Computed values

| Crystal | Symmetry | Theory | Modulus of elasticity in shear [GPa] | Elastic modulus [GPa] |
|---|---|---|---|---|
| GeHf3O8 | P-43m | DFT (r2SCAN) | 99 | 263 |
| AlCu2S3 | Cc | DFT (r2SCAN) | 30 | 81 |
| Ta5W | C2/m | DFT (r2SCAN) | 71 | 193 |
| VSbO5 | C2/c | r2SCAN+U | 41 | 100 |